Calculated properties

Calculations on DyFeO$_{3}$ (P6$_{3}$cm, No. 185) with r²SCAN yield a shear modulus of 75 GPa and a Young's modulus of 196 GPa.